At the r²SCAN+rVV10 level, the band of the O-H stretch of hydrogen-bonded OH bonded to Si (one mode per cell) at the reacting site after the step O-H* + MoOCl4 → O-MoOCl3* + HCl on hydroxylated α-cristobalite SiO2(101) (single silanols, 4.9 OH/nm²) (in-plane cell area of 1.6 nm²) (remark: not checked against measurements; the product may have lower forms) shows an IR band intensity per simulation cell (electric field along the surface normal) of 130 km/mol.